Computed values

Formula & Symmetry & Theory & Interband ε2 at 0.5 eV & Interband ε2 at 0.75 eV & Interband ε2 at 1 eV & Interband ε2 at 1.25 eV & Interband ε2 at 1.5 eV & Interband ε2 at 2 eV \\
\hline
Pt₂RhB & #59 & r²SCAN & 106 & 88 & 58 & 39 & 28 & 16 \\